Computed values

- Ti10RhSb5 (I422): r2SCAN color coordinate L* 72, redness (a*) 5, b* coordinate in CIELAB colour space -1, chroma (C*_ab) 5
- AgCrO4 (P2_1/c): r²SCAN+rVV10 V_zz(Ag) -10.0 ×10²¹ V/m², η of the EFG at Ag 0.87, V_zz(Cr) -2.05 ×10²¹ V/m², η of the EFG at Cr 0.77, magnitude of e²qQ/h at the Cr site 7.44 MHz, maximum chromium nuclear quadrupole resonance (NQR) frequency 4.07 MHz
- PdRu2Sc3 (P4/mmm): r2SCAN mean atomic volume 16.7 Å³/atom
- F6GaKZn (Imma): r²SCAN shifted to the HSE06 gap energy at which direct absorption first reaches 1 per micrometre 7.73 eV, calculated offset of the absorption onset above the band gap 1.40 eV, energy at which direct absorption first reaches 10 per micrometre 8.56 eV, direct contribution to the absorption coefficient at 589 nm 0.00 per μm, ideal PCE at 0.5 μm absorber thickness (direct transitions only) 0.0 %
- Pt2SnTb (P6_3/mmc): r2SCAN V_zz(Sn) 18.2 ×10²¹ V/m², η of the EFG at Sn 0.00
- SrVOF5 (Pbcm): r2SCAN average Sr Bader charge 1.77 e, average V Bader charge 2.47 e, average O Bader charge -0.67 e, average F Bader charge -0.71 e
- CoIr4Si3Y2 (P-4m2): r2SCAN E_f -1.01 eV per atom
- AgCe3S7Si (P6_3): HSE06 electron effective mass m* 1.00 m0
- AuBe5-type Cu5Lu: r2SCAN ε_2 at 0.5 eV excluding the intraband (Drude) term 167, ε_2 at 0.75 eV excluding the intraband (Drude) term 62, ε_2 at 1 eV excluding the intraband (Drude) term 21, ε_2 at 1.25 eV excluding the intraband (Drude) term 11, ε_2 at 1.5 eV excluding the intraband (Drude) term 12, ε_2 at 2 eV excluding the intraband (Drude) term 22
- In2OY4 (I4/mmm): r2SCAN average Y Bader charge 1.55 e, average In Bader charge -2.33 e, average O Bader charge -1.55 e
- AlInPt4Y2 (P-3m1): r2SCAN bare intraband plasma frequency ħω_p 4.75 eV, minimum unscreened plasma energy over polarizations 3.96 eV, position of the lowest plasmon resonance 12.85 eV, plasmonic quality factor −ε_1/ε_2 at 633 nm 0.29, α_s (opaque sample) 39 %, visible light transmittance of a 10 nm film 35 %
- Li4Sm3TbTe8 (R-3m): r²SCAN+rVV10 (remark: 4f levels left out) E above hull 0.0 meV/atom, mass per unit volume 5.90 g/cm^3, formation enthalpy with spin-orbit coupling -1.517 eV per atom